{"compound": "NbPd2Al", "space_group": "P4/mmm", "method": "WC", "average DOS within approximately ±0.4 eV of the Fermi level [states/eV per atom]": 0.608}
{"compound": "La₂Sc₄In₃Ga₃ intermetallic", "space_group": "I4/mmm", "method": "DFT (LDA)", "average DOS within approximately ±0.4 eV of the Fermi level [states/eV per atom]": 0.704}